First-principles data

Calculations on Ni6HfGe6 [P6/mmm] with hybrid DFT (HSE06) yield a mean density of states in a window of roughly ±0.4 eV centred on EF of 0.388 states/eV per atom, a G_VRH of 63.86 GPa, a polycrystalline Young's modulus (Hill) of 170.0 GPa, a C11 of 222.9 GPa, a C12 of 134.1 GPa and a C13 of 104.8 GPa.